{"formula": "RuPdAs", "sg": "F-43m", "case": "(110) surface, 8.1 Å film", "xc": "LDA", "remark": "doubtful: it includes the strain energy of another functional's geometry", "surface energy [J/m²]": 1.76}
{"formula": "Mo3Al8", "sg": "C2/m", "case": "(100) surface, 4.5 Å film", "xc": "HSE06", "remark": "doubtful: it includes the strain energy of another functional's geometry", "surface energy [J/m²]": 2.33}
{"formula": "ErGeSn(001) surface", "sg": "Cmcm, no. 63", "case": "film thickness 4.0 Å", "xc": "MACE-MPA-0 (machine-learned potential)", "surface energy [J/m²]": 0.93}
{"formula": "Cr2As", "sg": "P4/nmm", "case": "(001) surface, 18.7 Å film", "xc": "r2SCAN", "surface energy [J/m²]": 1.00}